DFT results

Calculations on substitutional F at the O site in low-density amorphous InGaZnO4 (ρ = 5.24 g/cm³) (at an O site originally bonded to Ga at 1.91 Å, Zn at 1.95 Å, In at 2.17 Å) with DD-PBE0 (remark: a learned potential made the glass; not checked against measurements; one site in one model) yield a reaction energy Er for occupying the vacant O site from ½F2 (charge state going from 0 to +1, electron chemical potential at the CBM, negative if downhill) of -3.81 eV and a reaction energy Er for occupying the vacant O site from ½F2 (charge state going from +2 to +1, electron chemical potential at the CBM, negative if downhill) of -5.77 eV. Calculations on O-site Cl in amorphous In-Ga mixed oxide ([In]:[Ga] = 1:2) (at an O site originally bonded to Ga at 1.82 Å, In at 2.10 Å, In at 2.21 Å) with HSE06 hybrid DFT (remark: a learned potential made the glass; not checked against measurements; one site in one model) yield a reaction energy Er for occupying the vacant O site from ½Cl2 (charge state going from 0 to +1, electron chemical potential at the CBM, negative if downhill) of -1.96 eV and a reaction energy Er for occupying the vacant O site from ½Cl2 (charge state going from +2 to +1, electron chemical potential at the CBM, negative if downhill) of -2.60 eV.